Calculated properties

NaIrF6 [R-3] by DFT (r2SCAN) → modulus of the Ir atomic spin moment with SO coupling 0.79 μB
tetragonal CoIr2Pt [P4mm] by DFT (r2SCAN) → modulus of the Co atomic spin moment with SO coupling 2.05 μB, modulus of the Ir atomic spin moment with SO coupling 0.24 μB, modulus of the Pt atomic spin moment with SO coupling 0.30 μB
rhombohedral UNpO4 [R-3m] by r2SCAN+U → modulus of the U atomic spin moment with SO coupling 1.59 μB, modulus of the Np atomic spin moment with SO coupling 2.59 μB, net spin moment with SOC 4.76 μB per formula unit
trigonal RbNaVI6 [P312] by r2SCAN+U+rVV10 → modulus of the V atomic spin moment with SO coupling 1.56 μB
tetragonal NbRu4Sn3 [I4/mmm] by DFT (r2SCAN) → modulus of the Ru atomic spin moment with SO coupling 0.25 μB, net spin moment with SOC 0.95 μB per formula unit
Rb4ScPu3Se8 [R-3m] by r2SCAN+rVV10 → modulus of the Pu atomic spin moment with SO coupling 4.65 μB, net spin moment with SOC 14.56 μB per formula unit
tetragonal Ca2MnPd3Sb4 [P-4m2] by DFT (r2SCAN) → modulus of the Mn atomic spin moment with SO coupling 4.05 μB, net spin moment with SOC 3.95 μB per formula unit
monoclinic Cm2Cl5 [C2/c] by DFT (r2SCAN) → Cm-site μ_spin magnitude (incl. SO coupling) 6.12 μB, net spin moment with SOC 12.67 μB per formula unit
Y5Ir4Au [P4/mmm] by DFT (r2SCAN) → modulus of the Ir atomic spin moment with SO coupling 0.21 μB
monoclinic HfVSe4 [P2/m] by r2SCAN+rVV10 → modulus of the V atomic spin moment with SO coupling 1.39 μB, net spin moment with SOC 1.17 μB per formula unit
triclinic Fe5W(PO4)6 [P1] by r2SCAN+U → modulus of the W atomic spin moment with SO coupling 0.42 μB, net spin moment with SOC 12.04 μB per formula unit
tetragonal Rb4FeSbCl12 [P4/mmm] by r2SCAN+U+rVV10 → modulus of the Fe atomic spin moment with SO coupling 4.07 μB